| Formula | Symmetry | Functional | Remark | Magnetic moment [μB per atom] |
|---|---|---|---|---|
| SrHg3Ti4O12 | C2/m | DFT (r2SCAN) | - | 0.00 |
| Ag2HgGeS4 | I-4 | DFT (r2SCAN) | - | 0.00 |
| KNaIn2O4 | R-3m | DFT (r2SCAN) | - | 0.00 |
| AcZrNbO6 | P-31c | DFT (r2SCAN) | - | 0.00 |
| Ag2Pd3O9 | Cmmm | DFT (r2SCAN) | the magnetic order is undecided | 0.05 |
| CoFe3S4 | I-42m | DFT (r2SCAN) | - | 0.12 |
| MnHg2In4Sn2 | C2/m | DFT (r2SCAN) | - | 0.00 |
| CsBaP | F-43m | DFT (r2SCAN) | - | 0.00 |
| NiPdSi2 | Pmc21 | DFT (r2SCAN) | - | 0.00 |
| BiSbAsTe3SI | R3m | r2SCAN+rVV10 | - | 0.00 |
| Rb2MgMnF6 | Fm-3m | r2SCAN+U | the magnetic order is undecided | 0.00 |
| Mg2Ir | I4/mmm | rev-vdW-DF2 | - | 0.00 |
| palladium monoselenide (PdSe) | P42/m | hybrid DFT (HSE06) | - | 0.00 |
| SnSbSe3 | P-3m1 | DFT (r2SCAN) | - | 0.00 |
| AgZn2InSe4 | Pmn21 | DFT (r2SCAN) | - | 0.00 |
| La2AgAuO6 | P2/c | DFT (r2SCAN) | - | 0.00 |
| luzonite-type In0.25Ga0.75P | - | DFT (r2SCAN) | - | 0.00 |
| Li3Zr4Pt4In3Sn | R3m | r2SCAN+rVV10 | - | 0.00 |
| gallium oxide chloride (GaOCl) | Pca21 | HSE06+D3 | - | 0.00 |
| ZrPo2Te3 | Cmcm | optB88-vdW | - | 0.00 |
| FeSnO3F | Amm2 | r2SCAN+U | - | 0.00 |
| LN-type zinc tin trioxide | - | DFT (r2SCAN) | - | 0.00 |
| low-pressure magnesium boronitride | - | r2SCAN+rVV10 | - | 0.00 |
| phosphorus(III) oxide (P2O3) | P21/c | r2SCAN+rVV10 | - | 0.00 |
| C2H4B7N7 | Pm | r2SCAN+rVV10 | - | 0.00 |
| Y4Rh3PtSbTe3 | R3m | r2SCAN+rVV10 | - | 0.00 |
| VWCl6 | P-31m | r2SCAN+U+rVV10 | the magnetic order is undecided | 0.00 |
| InGePS | P63mc | r2SCAN+rVV10 | - | 0.00 |
| Zr4CN3 | P63/mmc | DFT (r2SCAN) | - | 0.00 |
| LiMg6Ga3 | P63mc | DFT (r2SCAN) | - | 0.00 |
| phosphorus(III) fluoride (PF3) | Pna21 | r2SCAN+rVV10 | - | 0.00 |
| YCuF4 | P4/nbm | DFT (r2SCAN) | - | 0.00 |